Simulation summary

Compound; Case; Theory; Remark; Energy of adsorption, negative when adsorption is favorable [eV]
C2H2 on trimethylsilylated α-cristobalite SiO2(101) (2.4 OSiMe3 and 2.4 OH per nm²); non-dissociative adsorption, θ = 0.61 nm⁻²; RPBE-D3//r2SCAN+rVV10; "not checked against measurements; one of several forms of this termination; at best metastable, as a reacted form is lower in r2SCAN+rVV10"; -0.30